Simulation summary

Formula	Case	Method	Remark	Binding energy of occupied level 11 (counted from the highest, with levels of like energy grouped) [eV]	Binding energy of occupied level 12 (counted from the highest, with levels of like energy grouped) [eV]
gaseous GeH2(OMe)2	name: dimethoxygermane	G0W0@ωB97X-D3(BJ)//ωB97X-D3(BJ)	not checked against measurements	22.3	30.7
gaseous Si2HCl5	name: pentachlorodisilane	G0W0@ωB97X-D3(BJ)//ωB97X-D3(BJ)	not checked against measurements	25.6	26.4